With r2SCAN+rVV10, we obtain for a free-standing (111) film of 4 cation layers cut from polar orthorhombic (Pca21) HfO2 (polar axis c, with 4 H2O taken up on each face and 1 × (H⁺ taken off on the positive face and H⁺ added on the negative face) per 45 Å² cell) (remark: not checked against measurements; some molecules are loosely bound and turn easily; sensitive to the arrangement of H) a vacuum level offset ΔE_vac (positive polar face minus negative polar face) of 0.94 eV and a ΔIP vs. bare film (bulk VBM reference, mean of both surfaces) of -1.64 eV.
Calculations on a rearranged form of amorphous InGaZnO4 with OH, after adsorbing 5.2 HCl per nm² (1.16 nm² cell) with RPBE//r2SCAN+rVV10 (remark: a rebuilt layer, which a real surface needn't reach; one patch of a glass that a learned potential made) yield an E_vac(modified) − E_vac(unmodified), each relative to the potential deep in the slab of 1.55 eV.
With RPBE on r2SCAN geometries, we obtain for Ag diffusion via vacancies in TaSi2 (P6222) (occupying the Ta lattice site, associated with a missing Ta atom) (remark: not checked against measurements; an upper bound; a lower path may be missing; activation energies built on it missed their lab check) an Em (3D) of 5.30 eV and a highest saddle-point energy for solute jumps, relative to the most stable solute–vacancy pair of 3.66 eV.
Calculations on NaAuSn (Pnma) (r2SCAN structure, axes b < a < c) with LAK yield a Fermi velocity averaged over the Fermi surface of 8.29 ×10⁵ m/s.
With DFT-HSE06, we obtain for interstitial Mn in MgO (Fm-3m) (remark: a lower state may be missing; this method missed its lab check on levels) a spectral width of the emission at room temperature (e⁻ capture, initial q = +2) of 0.74 eV.
Calculations on the recoil ejection of CuCl from the surface of clean Cu(111) surface after addition of 1.5 Cl/nm² (kick along the outward normal to the group CuCl as a whole with ligands that it shared with its neighbours, which has 9 Cu-Cu and 2 Cl-Cu bonds to the surface and whose Cu lies 1.84 Å below the highest atom, 0.66 nm² cell at 0 K) with RPBE on r2SCAN geometries (remark: the same calculation in r2SCAN missed its lab check on differences between elements' cohesive energies) yield a single-point removal energy of neutral CuCl with no geometry optimization of 3.30 eV.
Calculations on the step with initial state cyclo[CCH(O)CH2CH2CCHCH2CH]* and final state CCHCH2CHCCH2CH2CHO* on Ir (111) with harmonic transition-state theory on r2SCAN+rVV10//rev-vdW-DF2 (remark: the same calculation in rev-vdW-DF2 missed its lab check on barriers) yield a log10 kf(200 °C) in s⁻¹ of 4.8, a log10 kf(300 °C) in s⁻¹ of 6.4, a log10 kf(400 °C) in s⁻¹ of 7.5 and a log10 kr (s⁻¹) for the reverse reaction at 300 °C of 3.8.
Calculations on a N vacancy in β-Si3N4 (P63/m) (N site surrounded by 3 Si atoms averaging 1.74 Å away, m_tot(q = -1) = 0 μB, m_tot(q = -2) = 1 μB, q = -2 not in its ground-state configuration) with DFT-r2SCAN (remark: such values missed their lab check) yield an energy released on relaxing charge state -1 from the equilibrium geometry of charge state -2 to its own of 0.85 eV, a HR factor, q = -1, starting at the q = -2 geometry of 13, an effective vibrational quantum ħΩ at charge -1 along the generalized coordinate Q between charge states -1 and -2 of 59 meV, an energy released on relaxing charge state -2 from the equilibrium geometry of charge state -1 to its own of 0.77 eV, a HR factor, q = -2, starting at the q = -1 geometry of 12 and an effective vibrational quantum ħΩ at charge -2 along the generalized coordinate Q between charge states -1 and -2 of 57 meV.